Calculated properties

Compound; System; Method; Remark; Result
pristine W(110); "bis(ethylbenzene)molybdenum adsorbed on a full inhibitor layer of butanethiol (bound by BuSH → C4H9S* + ½ H2; 6.1 per nm²), supercell area 1.48 nm², p_gas = 10 Pa"; transition-state theory on r²SCAN+rVV10; "not checked against measurements; a structure isn't fully relaxed; with estimated vibrations"; log10 of the equilibrium fractional coverage by the intact molecule at 250 °C, ignoring reactions -9.9
chlorinated m-HfO₂(-111) (2.3 terminal Cl/nm², 6.9 bridging Cl/nm²); tricarbonyl(trimethylenemethane)ruthenium adsorbed, supercell area 1.31 nm², p_gas = 10 Pa; transition-state theory on r²SCAN+rVV10; "not checked against measurements; includes the strain of a crowded layer"; log10 of the equilibrium fractional coverage by the intact molecule at 250 °C, ignoring reactions -8.9
methylated amorphous SiO2 (a model of SiOCH), with 2.8 Si-CH3 and 1.4 OH per nm², carrying the product of O-H* + Mo(NMe2)4 → O-Mo(NMe2)3* + HNMe2; H2 adsorbed, supercell area 1.45 nm², p_gas = 10 Pa; transition-state theory on ωB97M-V//r²SCAN+rVV10; "not checked against measurements; a bond of the adsorbed molecule is much longer than in the gas; one patch of a glass that a learned potential made; the slab may have a lower form"; log10 of the equilibrium fractional coverage by the intact molecule at 250 °C, ignoring reactions -11.9
bare TiN(100); "Si2Cl6 adsorbed on a full inhibitor layer of butanethiol (bound by BuSH → C4H9S* + ½ H2; 5.6 per nm²), less one molecule per cell,, 1.78 nm² cell, gas at 10 Pa"; transition-state theory on optB88-vdW//r²SCAN+rVV10; "not checked against measurements; the reference layer relaxed to a lower form; with estimated vibrations"; log10 of the equilibrium fractional coverage by the intact molecule at 400 °C, ignoring reactions -9.2